Calculated properties

Compound  Symmetry  Method  Remark  Direction-averaged hole mass mh (harmonic mean) [m_e]
CsK3S2  Fmmm  vdW-DF-C09  doubtful  3.047